Calculations on one CH4 molecule in amorphous organosilica (SiCOH) with a quarter of its siloxane linkages replaced by Si-CH$_2$-Si (represented by Si$_{32}$C$_{16}$O$_{48}$H$_{32}$) (at the bottleneck of one cell, ring of 11 Si, 5 C and 6 O atoms, centered 1.43 Å from the nearest atom of the unperturbed glass, shortest contact H–H 1.79 Å) with PBE0-D3(BJ) on r²SCAN+rVV10 geometries (remark: not checked against measurements; the glass is a bond-switching model) yield a barrier to permeation (highest point of the easiest path through the glass, relative to the free gas) of 1.29 eV and a barrier to diffusion (highest point of the easiest path through the glass, relative to the lowest site) of 1.64 eV. With DFT-r2SCAN, we obtain for substitutional hydrogen on an oxygen site, H_O, in amorphous indium tin zinc oxide (In:Sn:Zn = 3:1:2) (q = -1, d(H–Zn) = 1.59 Å, d(H–In) = 2.04 Å, d$_{min}$(H···O) = 2.50 Å) (remark: a learned potential made the glass; this method's wavenumbers just missed their lab check) a highest harmonic wavenumber of H of 1562 cm-1 and a Bader charge of H of -0.42 e. With r²SCAN+rVV10, we obtain for a free-standing (001) slab of monoclinic (P21/c) Hf$_{0.5}$Zr$_{0.5}$O$_2$ with 8 cation layers (alternate-plane Hf/Zr ordering, with in-plane lattice relaxation, areas of the bulk-truncated slab, bare surfaces) (remark: not checked against measurements) a spacing between cation layers 7 and 8 (counted from the face with the higher vacuum level) of 2.621 Å. Calculations on the reaction O-[C3H9Si]* + Mo(NMe2)4 → O-Mo(NMe2)3* + [C3H9Si]NMe2 (Mo(NMe2)4 = tetrakis(dimethylamido)molybdenum) at a full inhibitor layer of (dimethylamino)trimethylsilane (bound by SiMe3(NMe2) + H* → SiC3H9* + C2H7N; 2.8 per nm²), less one molecule per cell, on amorphous SiO$_2$ surface bearing 4.1 OH groups per nm² (surface cell area 1.45 nm²) with optB88-vdW//r²SCAN+rVV10 (remark: not checked against measurements; from a constrained structure, not a true saddle; one patch of a glass that a learned potential made; the slab has a lower form) yield a transition-state energy (relative to the separated reactants) of 1.49 eV and an activation barrier (from the adsorbed state) of 2.45 eV.